First-principles data

r²SCAN gives an interstitial Ni in organosilicate glass (SiCOH) with CH₂ making up a quarter of the inter-silicon bridges (charge state +1, averaged over the lowest-energy site in each cell) (remark: this method missed its lab check; the glass is a bond-switching model) a nearest-neighbour distance from Ni of 1.86 angstrom.
r2SCAN+rVV10//rev-vdW-DF2 gives the elementary step *H₂O₂ → *OOH + *H on Rh(111) in the presence of 1.9 adsorbed MeCp per nm² (supercell area of 1.57 nm²) (remark: the same calculation in rev-vdW-DF2 missed its lab check on clean surfaces' barriers; the slab's lower magnetic state isn't used) an activation barrier relative to the adsorbed reactant of 0.52 eV.
GGA-PBEsol gives 2D α-In₂Se₃-like AlInSeTe₂ with the bottom-to-top atomic sequence Te-Al-Se-In-Te (AbBaC polar variant clamped to the reference lattice, the reference being the polar form with tetrahedral metal at the bottom) (remark: not checked against measurements; the gap closes away from the polar form, so it's sensitive to the k-mesh) an E − E_polar of 13.08 meV per 5-atom cell.
RPBE at r2SCAN's lattice gives the O-O pair (O_{As}–O_{As}) in AlAs (charge +2, C2v symmetry, local vibrational mode: the 2nd highest of 10 found about its light atoms, shared by the defect's O and O) (remark: further local modes may be missing) a harmonic vibrational frequency (64-site supercell, single k-point) of 458 1/cm.
r2SCAN molecular dynamics gives the recoil ejection of H from the surface of HCl/Si(100) at a coverage of 0.8 HCl per nm² (starting from the clean p(2×2) buckled-dimer surface) (outward normal impulse on the hydrogen atom, bound to 1 surface silicon atom and recessed 0.49 Å from the highest atom, 1.18 nm² simulation cell at 0 K) (remark: not checked against measurements) an estimated outward kinetic energy of the ejected H atom after a recoil of 3.683 eV of 0.09 eV and an estimated outward kinetic energy of the ejected H atom after a recoil of 5.173 eV of 1.63 eV.
r²SCAN predicts that the La-Cu pair (La_{Hf}–Cuᵢ) in monoclinic HfO₂ (total magnetic moment 0 μB for q = +2 and 1 μB for q = +1, metastable configuration at q = +1) has a configuration coordinate displacement ΔQ for the +2/+1 transition of 1.97 amu^½ Å and a ΔR_max between charge states +2 and +1 of 0.11 angstrom.
RPBE//r2SCAN+rVV10 gives the removal of one surface atom as H2O(g) on restructured low-cristobalite SiO₂(101) carrying NH₂, after uptake of 2.5 HF nm⁻² (1.63 nm² supercell) (remark: not checked against measurements; an upper bound; the surface is metastable, as it has a lower form) a ΔE_removal at the most favorable site found, with any ligands drawn from the surface of 4.68 eV.
HSE06 on r2SCAN geometries gives a Ga atom (bonded to 4 O; 3.60 Å from the defect) at interstitial H (charge +1; as a hydroxyl; nearest metals Ga at 2.3 Å, Zn at 2.6 Å, Zn at 2.6 Å, Ga at 3.1 Å and Zn at 3.1 Å) in amorphous Ga-Zn-O with Ga:Zn = 2:1 (remark: such values missed their lab check; a learned potential made the glass) a ⁷¹Ga C_Q of 22.5 MHz.
RPBE on r2SCAN geometries gives Ru on Ti's site in amorphous Ti47N33O20 (mean over sites) (remark: not checked against measurements; a learned potential made the glass; sites were chosen for an easy hop of the host's atom) a vacancy binding energy, Eb, with a neighbouring Ti vacancy (positive if attractive) of -0.30 eV and an activation energy of the vacancy hop relative to that of Ti itself (difference in barriers minus vacancy binding) of 0.24 eV.
HISS gives a Ga vacancy near the interface of Si3N4 on the polar faces of Al0.25Ga0.75N (3.2 Å into the Al0.25Ga0.75N from interface 1, the metal face, (0001), of Al0.25Ga0.75N against Si3N4) (remark: one site in one model; a metastable level in HSE06; the defect moves or rebonds away from this site; includes a wider rearrangement of the stack; the same calculation in HSE06 missed its lab check) a thermodynamic charge-state transition energy (+3/+2) from the valence band top of Al₀.₂₅Ga₀.₇₅N of 1.60 eV.
r²SCAN gives Ti-doped Σ9 (221)[11̄0] symmetric tilt grain boundary of fcc Ir (replacing the most tightly squeezed iridium atom, one solute atom for every 0.89 nm²) (remark: this method missed its lab check) a solute segregation energy, referenced to a substitutional site in bulk Ir (negative values favour segregation) of 0.12 eV.
r2SCAN+rVV10//rev-vdW-DF2 gives the reaction Ru(PhEt)(chd)* + O* → Ru(cyclo[CH2CHCHCHCHCH])(PhEt)* + OH* on Ru(10-15) precovered with 5.9 O per nm² (1.69 nm² cell, PhEt: ethylbenzene, chd: 1,3-cyclohexadiene) (remark: the same calculation in rev-vdW-DF2 missed its lab check on clean surfaces' barriers; a bond is so stretched that an adsorbate may be little more than its pieces; the layer rearranges into a higher form than its reference, and a lower one may exist; the barrier may be far too high, as the path may not begin at the reactant's lowest pose; the search may have missed a lower arrangement of the layer; a lower path, on which other bonds change too, may exist; only an estimate, as no saddle converged) an E_act vs. separately adsorbed reactants of 1.50 eV.
ωB97M-V/SMD//B3LYP-D4 with 12 explicit outer waters predicts that [Cr(C₂H₃O₂)(OH)(H₂O)₄]⁺ dissolved in water (octahedral, quartet, ligand bound by 1 carboxyl O; ligand, in any protonation state: acetate) has an intrinsic atomic orbital charge summed over the explicit outer waters of 0.32 e.
PBEsol on HSE06 geometries predicts that Al on Ga's site next to Mg on Ga's site in wurtzite GaN (P63mc) (charge 0, spin 1/2, about C1 symmetry, nucleus: N with 3 Ga at 1.90 to 1.91 Å and 1 Mg at 2.05 Å, with the most spin) (remark: may not be the lowest state of this charge; not fully relaxed; the cell is far too small for this state; not a gapped ground state in this method) has an a_iso(¹⁴N) of 0.83 MHz, a ¹⁴N anisotropic hyperfine constant b (A∥ = a + 2b) of 1.72 MHz, a CQ(¹⁴N) of -1.61 MHz and a site spin magnetisation (Voronoi-cell integration) of 0.040 electrons.
HSE06 ΔSCF on r2SCAN+rVV10 geometries gives a surface O atom (bonded to H and 2 Al; donating an H bond to O; 2.5 Å below the adsorbate-free surface's top heavy atom) beside intact adsorbed octafluorocyclobutane on amorphous Al₂O₃ with 7.2 OH groups/nm² (0.90 nm⁻² coverage) (remark: its lab check passed, but had no case like this; one small patch, and a learned potential made the glass; the surface is metastable, as it has a lower form; a bond of the surface opens) an O 1s core-level binding energy (CLBE, from the surface's pre-adsorption vacuum level, aligned to one measured peak) of 537.80 eV and a ΔEB(O 1s) relative to the substrate line of 1.81 eV.
r²SCAN gives BAs (F-43m) with Sn on 1.56% of the B sites (5.7×10²⁰ cm⁻³) (periodic array of neutral dopants, at the undoped r2SCAN lattice, no spin-orbit coupling) (remark: the same calculation in HSE06 missed its lab check) a calculated doping-induced band gap change between the host-like band edges of -0.058 eV.
r2SCAN+rVV10 on rev-vdW-DF2 geometries gives an ordered monolayer of the thiol C11H25NS (R-SH → RS* + ½ H2, R = 11-aminoundecyl) on pristine (0001) facet of Co (grafting density 3.81 molecules/nm², 1 per simulation cell) (remark: not checked against measurements; uncertain by about 0.2 μB) a m_spin(coated FM slab) − m_spin(uncoated FM slab) of 0.1 μB per molecule.
RPBE//r2SCAN+rVV10 gives the etch step *TaF3 + *F → TaF4(g) (the Ta is an adatom, and takes F from the terrace) on Ta(110) with 7.3 F per nm² on its terrace (1.23 nm² cell) (remark: not checked against measurements; its electronic state is in doubt; the open-shell product is less sure) an overall reaction energy to the desorbed products of 1.19 eV.
RPBE//r2SCAN+rVV10 gives the reaction PHC(CH3)3* → PC(CH3)3* + H* (decomposition of an adsorbed fragment; the group's H moves to a surface Ge atom that is three or more bonds from its site, and its P atom bonds to a surface Si atom that is two bonds from its site) at the two atoms of one dimer (Si-PHC(CH3)3 and Si-H) on Si₀.₅Ge₀.₅(001)-(2×1) at the Si in-plane lattice parameter (ε = −2.0%), otherwise clean (2.36 nm² supercell) (remark: not checked against measurements; one random arrangement of the alloy) a ΔE_rxn of -0.12 eV and an energy of reaction to the product, lowest-energy site found of -0.58 eV.
DD-PBE0 on HSE06 geometries gives Mo on Ti's site in tetragonal SrTiO3 (I4/mcm) (charge 0, spin 1, about C4h symmetry, nucleus: Ti with 6 O at 1.88 to 1.99 Å, 3.9 Å from the atom with the most spin, mean of 2 alike) (remark: some of the distortion may be the host's own) a site spin magnetisation (Voronoi-cell integration) of 0.075 electrons.
rev-vdW-DF2 gives the reaction CH4* → CH3* + H* on Si-terminated IrSi(011) (axes b < a < c) precovered with 10.2 F per nm² (1.57 nm² cell) (remark: the layer has a lower arrangement that the search missed; the surface itself rearranges; the layer rearranges into a lower form than its reference; the search may have missed a lower arrangement of the layer; may include a further rebuilding of the surface; a reactant or product has no intact minimum) a breaking C-H bond distance at the TS of 1.75 angstrom, a magnitude of the TS imaginary frequency with the slab atoms held fixed of 569 1/cm and a q_ads(TS), net Bader charge of 0.11 e.
r²SCAN predicts that an O atom (neighbours Ga at 1.93 Å (which has 4 O), In at 2.22 Å (6 O), Zn at 2.22 Å (4 O), In at 2.34 Å (6 O); 3.91 Å from the defect) at an O vacancy (charge +2; the missing O was bonded to 1 In and 2 Ga; nearest metals In at 1.9 Å, Ga at 2.5 Å, Ga at 2.6 Å, Ga at 3.0 Å and Ga at 3.3 Å) in amorphous mixed oxide of indium, gallium and zinc in the atomic proportions 2:3:1 (remark: such values missed their lab check; a learned potential made the glass) has an electric quadrupole coupling constant C_Q of the O-17 nucleus of 2.94 MHz and a quadrupole asymmetry parameter η of 0.66.
RPBE on r2SCAN geometries predicts that antimony interstitial in amorphous Ni₅₅W₄₅ (starting positions at the largest voids, after relaxation, mean over sites) (remark: the same calculation in r2SCAN missed its lab check; a learned potential made the glass; single hops understate the barrier to diffusion) has a migration barrier of the lowest-energy single hop, relative to its starting site of 1.67 eV.
r2SCAN+rVV10 predicts that a B1-MgO/B1-ZnO (110) superlattice (alternating 1 and 1 cation layers, zero stress, space group P4/mmm, pseudocubic axes with a ≤ b) (remark: this method missed its lab check) has a soft TO mode frequency for E ∥ a of 198 1/cm, a soft phonon frequency for polarization along b of 198 1/cm, a soft phonon frequency for polarization along c of 269 1/cm, a relative contribution of the soft mode to the lattice dielectric constant along a of 0.18, a proportion of the ionic dielectric response along b arising from the soft phonon of 0.18 and a soft-mode dielectric strength normalised to the sum over all polar phonons (E ∥ c) of 0.51.
LAK on r2SCAN geometries predicts that an H atom (of a hydroxyl; nearest O at 0.968 and 2.08 Å; its O has Zn at 2.11 Å (which has 5 O), In at 2.15 Å (5 O)) at interstitial H (charge -1; as a hydroxyl; nearest metals In at 2.7 Å, Zn at 2.7 Å, Ga at 2.8 Å, Zn at 2.8 Å and Zn at 3.3 Å) in amorphous In-Ga-Zn oxide (In:Ga:Zn = 5:1:6) (remark: such values missed their lab check, which had only other elements; a learned potential made the glass; it may ionize in a larger cell; metals trap two of the electrons, and in HSE06 such forms are almost never as stable as charge +1) has a ²H quadrupolar coupling constant (C_Q) of 0.287 MHz and a quadrupole asymmetry parameter η of 0.02.
RPBE on r2SCAN+rVV10 geometries gives a shorted capacitor of polar (Pca21) HfO2 (001) between O-ended IrO2(100) electrodes (8 cation planes thick, rutile IrO2 strained to fit the film, abrupt single-domain model, polarization counted from cubic fluorite, polarized from bottom to top, with one O moved from the film's outermost layer into the electrode at the bottom interface, one per 79 Å², neutral cell) (remark: the same calculation in r2SCAN+rVV10 missed its lab check; the electrode is strained by up to 5.1%; includes a slide or shear of the stack; the film became distorted at an interface) a ΔE for O transfer (film → electrode) of 4.20 eV.
rev-vdW-DF2 on r2SCAN+rVV10 geometries gives the reaction Si-CH3 + HBr → Si-Br + CH4 of one molecule with one Si-CH3 bond in methylated silica glass (SiCOH) with three Si atoms per methyl group (simulation cell Si₃₀C₁₀O₅₅H₃₀) (single site chosen for a low-energy transition state: bond length 1.84 Å, Si under attack with 3 O and 1 C neighbors, departing C with 3 H and 1 Si neighbors and angles to the bond of 111°, 111° and 111°) (remark: the same calculation in r2SCAN+rVV10 missed its lab check on reaction energies; the glass is a bond-switching model) a ΔE_rxn (vs. free molecule + empty glass, by-product removed to the gas phase, negative = favourable) of -0.91 eV.
r²SCAN gives an In atom (bonded to 6 O; 3.68 Å from the defect) at an O vacancy (charge 0; the missing O was bonded to 1 In and 3 Zn; nearest metals Zn at 1.6 Å, In at 1.6 Å, Zn at 2.2 Å, Zn at 2.8 Å and In at 3.3 Å) in amorphous In-Zn-O with In:Zn = 1:2 (remark: such values missed their lab check, which had only other elements; a learned potential made the glass; it may ionize in a larger cell) a ¹¹⁵In C_Q of -101 MHz and a quadrupole asymmetry parameter η of 0.80.
rev-vdW-DF2 with HSE06 band edges predicts that P on the Mg site in ordered Mg₀.₁₂₅Zn₀.₈₇₅Se (No. 216) (ordered structure, atoms exchanged with the bulk elements) (remark: not checked against measurements) has an E_form (EF at midgap) of 4.07 eV and a most stable charge state with the Fermi level at midgap of 1 e.
HSE06 ΔSCF on HSE06+D3(BJ) geometries predicts that a Hf atom (bonded to 5 O at 2.07 to 2.17 Å and 1 Hf at 3.42 Å; 1.9 Å from the defect's centre; 5.0 Å into the amorphous HfO2 from the interface) at an O vacancy (charge 0; 3.2 Å into the amorphous HfO2 from the interface) in a stack of a-HfO₂-coated WS₂ monolayer (remark: atoms' shifts narrowly missed their lab check; one small model of the interface; the frozen core made Hf's shifts 21% too large in test molecules) has a ΔEB(Hf 4f) referenced to the average line position inside the a-HfO₂ layer without the defect of -0.60 eV.
DD-PBE0 on HSE06 geometries predicts that the Hf-O pair (Hf_{Si}–O_{N}) in β-Si₃N₄ (No. 176) (charge 0, spin 1/2, on the N site with 3 Si at a mean 1.73 Å, about Cs symmetry, nucleus: Si with 1 O at 1.70 Å and 3 N at 1.70 to 1.75 Å, 2.96 Å from the atom with the most spin) (remark: this charge is never the stable one; the isotropic part lacks core polarization) has an isotropic ²⁹Si hyperfine parameter A_iso of -11.6 MHz and a ²⁹Si dipolar hyperfine coupling T (A∥ = a_iso + 2T) of -0.64 MHz.
TASK on r2SCAN+rVV10 geometries predicts that a polar o-phase (Pca21) Hf₀.₅Zr₀.₅O₂ (111) layer between two grounded Rh (111) contacts (6 cation planes thick, ordered alloy, fcc Rh strained to fit the film, abrupt single-domain model, polarization counted from cubic fluorite, with 1/2 O removed for each outermost cation at its top interface, polarized toward the top interface) (remark: not checked against measurements) has an electric field in the film perpendicular to the interfaces (positive in the polarisation direction) of -1.0 MV/cm.